DFT results

stannite HgCu2GeTe4 (I-42m, #121), constrained to the Cu2HgSnTe4 lattice
functional: DFT-r2SCAN
nearest-neighbor distance averaged over all atoms: 2.661 Å
average distance from the Ge site to its 4 nearest neighbors: 2.686 Å

PtPd3 (I4/mmm, #139), constrained to the Rh3Pt lattice
functional: DFT-r2SCAN
nearest-neighbor distance averaged over all atoms: 2.711 Å
average distance from the Pd site to its 12 nearest neighbors: 2.712 Å

RhBa2 (Fm-3m, #225), constrained to the Sr2Rh lattice
functional: DFT-PBEsol
nearest-neighbor distance averaged over all atoms: 3.121 Å
average distance from the Ba site to its 4 nearest neighbors: 3.121 Å

Rb2AuBr (R3m), on the lattice of Rb2AuI
functional: DFT-HSE06
nearest-neighbor distance averaged over all atoms: 3.636 Å
average distance from the Br site to its 6 nearest neighbors: 3.630 Å

In2AuSrGe (I4mm, #107), +1% strain along the [110] axis, no transverse cell relaxation
functional: DFT-r2SCAN
nearest-neighbor distance averaged over all atoms: 2.818 Å
smallest first-neighbour distance of gold: 2.524 Å
longest Au bond length in the first coordination shell: 2.805 Å

CaLiP (P-6m2, #187), constrained to the LiSrP lattice
functional: DFT-r2SCAN
nearest-neighbor distance averaged over all atoms: 2.735 Å
average distance from the Ca site to its 12 nearest neighbors: 3.260 Å

Mo4W3Al (Pmmm), on the lattice of Ta4W3Al
functional: DFT-r2SCAN
nearest-neighbor distance averaged over all atoms: 2.766 Å
mean distance between the Mo site and its first-shell neighbors: 2.948 Å

Mg2CaSr3 (P4/mmm, #123), constrained to the Ba3CaMg2 lattice
functional: DFT-r2SCAN
nearest-neighbor distance averaged over all atoms: 3.843 Å
mean distance between the Sr site and its first-shell neighbors: 4.061 Å

AlW3Nb2 (R-3m, #166), constrained to the Nb2V3Al lattice
functional: DFT-r2SCAN
nearest-neighbor distance averaged over all atoms: 2.624 Å
average distance from the W site to its 6 nearest neighbors: 2.504 Å

CuBr3 (R-3m, #166), constrained to the AgBr3 lattice
functional: DFT-r2SCAN
nearest-neighbor distance averaged over all atoms: 2.712 Å
average distance from the Cu site to its 6 nearest neighbors: 2.797 Å

LaGaZn (C2/m), on the lattice of LaGaAl
functional: DFT-r2SCAN
nearest-neighbor distance averaged over all atoms: 2.776 Å
average distance from the Zn site to its 4 nearest neighbors: 2.609 Å

ScZrZn (P4/nmm), on the lattice of ScZrAl
functional: DFT-r2SCAN
nearest-neighbor distance averaged over all atoms: 2.966 Å
average distance from the Zn site to its 12 nearest neighbors: 3.025 Å

Zn3Ag2Sc (P6/mmm, #191), constrained to the ScPd2Zn3 lattice
functional: DFT-PBEsol
nearest-neighbor distance averaged over all atoms: 2.609 Å
average distance from the Ag site to its 12 nearest neighbors: 2.751 Å

Ni2CuAl4 (I4/mmm), on the lattice of Ni2CuZn4
functional: DFT-r2SCAN
nearest-neighbor distance averaged over all atoms: 2.463 Å
average distance from the Al site to its 12 nearest neighbors: 2.653 Å

PbSnSSe (P2/m), +1.6% biaxial strain in the (010) plane, other dimensions held
functional: DFT-r2SCAN
nearest-neighbor distance averaged over all atoms: 3.008 Å
smallest first-neighbour distance of sulfur: 2.993 Å
longest S bond length in the first coordination shell: 3.080 Å

PbLi2GeS4 (I-42m, #121), +2.4% strain along the [001] axis, no transverse cell relaxation
functional: DFT-r2SCAN
nearest-neighbor distance averaged over all atoms: 2.390 Å
smallest first-neighbour distance of lead: 3.075 Å
longest Pb bond length in the first coordination shell: 3.297 Å